Computed values

Task: estimate the RPBE ΔSCF on r2SCAN+rVV10 geometries result for a surface Mo atom (bonded to 10 Mo, and to O of the adsorbate; 0.1 Å above the adsorbate-free surface's top heavy atom; one of 3 alike) beside reacted MoO2Cl2 (split into ClMo (on Mo), 2 × O (on Mo) and Cl (on Mo)) on bare Mo(110) (coverage 0.89 per nm²) (remark: its lab check passed, but had no case like this; other products may be lower).
Answer: Mo 3d5/2 core-electron binding energy (CEBE) from E$_F$ on a scale anchored to one measured line 227.95 eV and ΔE$_B$(Mo 3d5/2) relative to the substrate line 0.05 eV